Computed values

Task: estimate the r²SCAN with HSE06 band edges result for Sb on the Zr site in triclinic ordered Hf$_{0.5}$Zr$_{0.5}$O$_2$ (P-1, no. 2) (alloy with an ordered atomic arrangement) (remark: this method missed its lab check).
Answer: highest stable charge 1 e and lowest stable charge -1 e